DFT results

According to r²SCAN, vacancy-assisted yttrium migration in V<sub>2</sub>AlC (P6<sub>3</sub>/mmc) (on Al's site, paired with a vacancy of Al) (remark: in the lowest pair an atom of V has filled the Al vacancy and left its own site empty) has a magnetic moment of Y (in the lowest state) of 0.03 μB, a relaxation volume (in the lowest state) of 8.8 Å³, a shortest Y-C distance (in the lowest state) of 2.38 Å, a shortest Y-V distance (in the lowest state) of 2.75 Å and a shortest Y-Al distance (in the lowest state) of 2.76 Å.